## gas-phase reaction ScCp2I → ScCp2 + I
PBE0-D3(BJ) results
Sc-I distance to the leaving ligand in the reactant: 2.769 Å
total Wiberg-Mayer bond order to the leaving ligand: 0.78
relaxed force constant of the bond that breaks: 102 N/m
Bader charge on the leaving ligand in the reactant: -0.70 e
electronic dissociation energy to unrelaxed fragments: 405 kJ/mol